Simulation summary

Compound, System, Theory, Remark, Oxygen K-edge absorption threshold shift ΔE relative to the same atom in the absence of the defect [eV], Shift in the center of gravity of the O K-edge absorption relative to the same atom without the defect [eV]
"amorphous mixed oxide of indium, gallium and zinc in the atomic proportions 1:4:1", "O atom (neighbours Ga at 1.85 Å (which has 4 O), Ga at 1.87 Å (4 O), Ga at 1.91 Å (5 O); 2.41 Å from the defect) at an O vacancy (charge +2; the missing O was bonded to 1 In and 3 Ga; nearest metals Ga at 2.1 Å, Ga at 2.2 Å, Ga at 2.3 Å, In at 2.5 Å and Ga at 3.1 Å)", LAK with a full core hole on r2SCAN geometries, such values missed their lab check; a learned potential made the glass; includes a lasting rearrangement of the glass, 0.15, -0.25
amorphous gallium-zinc oxide (1:1 Ga:Zn), "O atom (of a hydroxyl; neighbours Zn at 1.92 Å (which has 4 O), Zn at 2.11 Å (4 O), Zn at 2.21 Å (4 O); H at 0.976 Å; 0.98 Å from the defect) at interstitial H (charge +1; as a hydroxyl; nearest metals Zn at 2.4 Å, Zn at 2.4 Å, Zn at 2.4 Å, Zn at 2.7 Å and Ga at 2.7 Å)", r2SCAN with a full core hole, such values missed their lab check; a learned potential made the glass, 1.86, 0.93
amorphous indium-zinc oxide (1:3 In:Zn), "O atom (of a hydroxyl; neighbours Zn at 1.94 Å (which has 4 O), In at 2.07 Å (6 O); H at 1.001 Å; 1.0 Å from the defect) at interstitial H (charge +1; as a hydroxyl; nearest metals Zn at 2.4 Å, Zn at 2.5 Å, In at 2.6 Å, In at 2.9 Å and Zn at 2.9 Å)", r2SCAN with half a core hole, such values missed their lab check; a learned potential made the glass; includes a lasting rearrangement of the glass, 2.07, 1.51
amorphous In-Ga-Zn oxide (In:Ga:Zn = 1:2:1), "O atom (neighbours Ga at 1.85 Å (which has 4 O), Ga at 1.95 Å (4 O), Ga at 1.97 Å (4 O); 2.09 Å from the defect) at an O vacancy (charge +2; the missing O was bonded to 2 Ga and 1 Zn; nearest metals Ga at 1.9 Å, Zn at 2.3 Å, Ga at 2.6 Å, Zn at 3.2 Å and Zn at 3.2 Å)", LAK with a full core hole on r2SCAN geometries, such values missed their lab check; a learned potential made the glass, -0.79, -0.27
amorphous In-Zn oxide (In:Zn = 1:2), "O atom (neighbours Zn at 1.94 Å (which has 4 O), Zn at 1.97 Å (4 O), Zn at 2.00 Å (4 O), In at 2.19 Å (4 O); 3.15 Å from the defect) at an O vacancy (charge 0; the missing O was bonded to 1 In and 3 Zn; nearest metals Zn at 1.6 Å, In at 1.6 Å, Zn at 2.2 Å, Zn at 2.8 Å and In at 3.3 Å)", r2SCAN with half a core hole, such values missed their lab check; a learned potential made the glass; it may ionize in a larger cell, 0.17, 0.04
amorphous In-Ga oxide (In:Ga = 2:1), "O atom (neighbours Ga at 1.84 Å (which has 4 O), In at 2.18 Å (6 O), In at 2.20 Å (5 O); 2.19 Å from the defect) at an O vacancy (charge +2; the missing O was bonded to 2 In and 1 Ga; nearest metals In at 2.0 Å, In at 2.1 Å, Ga at 2.4 Å, In at 2.9 Å and Ga at 3.4 Å)", r2SCAN with a full core hole, such values missed their lab check; a learned potential made the glass; includes a lasting rearrangement of the glass, 0.07, -0.51
amorphous In-Ga-Zn oxide (In:Ga:Zn = 2:1:2), "O atom (of a hydroxyl; neighbours Ga at 1.86 Å (which has 4 O), Zn at 2.00 Å (4 O); H at 0.975 Å; 0.97 Å from the defect) at interstitial H (charge +1; as a hydroxyl; nearest metals Ga at 2.4 Å, Zn at 2.4 Å, Ga at 2.9 Å, Zn at 3.0 Å and In at 3.3 Å)", r2SCAN with a full core hole, such values missed their lab check; a learned potential made the glass, 2.32, 1.50
amorphous InGaZnO4 of low density (5.24 g/cm³), "O atom (neighbours Ga at 1.86 Å (which has 3 O), In at 2.12 Å (5 O), In at 2.19 Å (5 O); 3.13 Å from the defect) at an O vacancy (charge 0; the missing O was bonded to 1 In, 1 Ga and 2 Zn; nearest metals Ga at 1.5 Å, In at 1.9 Å, Zn at 2.4 Å, Zn at 2.5 Å and Zn at 3.6 Å)", r2SCAN with half a core hole, such values missed their lab check; a learned potential made the glass, -0.66, -0.17
amorphous Ga-Zn oxide (Ga:Zn = 5:1), "O atom (of a hydroxyl; neighbours Ga at 1.91 Å (which has 5 O), Ga at 1.91 Å (6 O); H at 0.971 Å; 0.97 Å from the defect) at interstitial H (charge +1; as a hydroxyl; nearest metals Ga at 2.3 Å, Ga at 2.4 Å, Ga at 2.7 Å, Ga at 2.9 Å and Ga at 3.1 Å)", r2SCAN with half a core hole, such values missed their lab check; a learned potential made the glass, 3.01, 1.53
"amorphous mixed oxide of indium, gallium and zinc in the atomic proportions 2:3:1", "O atom (neighbours Ga at 1.83 Å (which has 4 O), Ga at 1.94 Å (5 O), Zn at 2.25 Å (5 O), In at 2.38 Å (6 O); 2.39 Å from the defect) at an O vacancy (charge +2; the missing O was bonded to 2 Ga and 1 Zn; nearest metals Zn at 1.6 Å, Ga at 2.4 Å, Ga at 2.7 Å, Zn at 3.5 Å and Ga at 3.5 Å)", r2SCAN with a full core hole, such values missed their lab check; a learned potential made the glass, 0.17, -0.32
amorphous indium-zinc oxide (2:1 In:Zn), "O atom (neighbours In at 2.05 Å (which has 4 O), In at 2.16 Å (6 O), In at 2.38 Å (6 O), In at 2.41 Å (6 O); 1.82 Å from the defect) at an O vacancy (charge +2; the missing O was bonded to 3 In; nearest metals In at 2.2 Å, In at 2.4 Å, In at 2.6 Å, In at 3.2 Å and Zn at 3.3 Å)", r2SCAN with a full core hole, such values missed their lab check; a learned potential made the glass, -0.80, -0.12
amorphous In-Ga-Zn oxide (In:Ga:Zn = 2:1:3), "O atom (neighbours Zn at 1.90 Å (which has 4 O), Ga at 1.92 Å (4 O), Zn at 1.96 Å (4 O), In at 2.27 Å (6 O); 2.8 Å from the defect) at an O vacancy (charge +2; the missing O was bonded to 2 In and 1 Zn; nearest metals Zn at 2.4 Å, Zn at 2.6 Å, In at 2.7 Å, In at 3.0 Å and In at 3.1 Å)", LAK with a full core hole on r2SCAN geometries, such values missed their lab check; a learned potential made the glass, -0.50, -0.26